First-principles data

1. hydroxylated wurtzite ZnO(0001) surface with 5.6 OH per nm² in bridge sites, surface Zn atom (bonded to 3 O, and to O of the adsorbate; 1.3 Å below the adsorbate-free surface's top heavy atom) beside intact adsorbed H2O, adsorption density 0.92 nm⁻²: r2SCAN on r2SCAN+rVV10 geometries (remark: the slab has an unscreened polarization field; a bond of the surface opens) Bader charge of Zn (ground state) 1.29 e, Bader charge of Zn (with the core hole, counting its charge) 1.88 e